Simulation summary

r²SCAN run on Sr2NiCuAl4 [Amm2, orthorhombic] finished: elastic constant C44 = 30.4 GPa, elastic constant C55 = 30.8 GPa, elastic constant C66 = 64.2 GPa
r²SCAN run on SrCa2Pd2 [C2/c] finished: formation energy per atom = -0.52 eV atom⁻¹
r²SCAN run on Sc2Ti4N3S3 [C2/c, monoclinic] finished: formation energy per atom = -1.87 eV atom⁻¹
r²SCAN run on Fe6RhPd12 [R-3, rhombohedral] finished: ρλ along the worst axis = 16.3 ×10⁻¹⁶ Ω m², current spin polarization = 77 %
r²SCAN run on Sc3Ru3As2P [P-62m, hexagonal] finished: color coordinate L* = 74, a* value = 0.00, CIE b* = -1, chroma C* = 1
r²SCAN run on Ba6Ag5Au [Cmmm, orthorhombic] finished: average net Bader charge per Ba atom = 1.15 e, average net Bader charge per Ag atom = -1.10 e, average net Bader charge per Au atom = -1.39 e
r²SCAN run on Ca2Cu2In [Immm, orthorhombic] finished: ε″ (interband, 3 eV) = 4.8, ε″ (interband, 5 eV) = 5.5
r²SCAN run on Ba2TbTaO6 [Fm-3m] finished: minimum tantalum–oxygen bond distance d_min = 1.99 Å, minimum terbium–oxygen bond distance d_min = 2.25 Å, minimum barium–oxygen bond distance d_min = 3.00 Å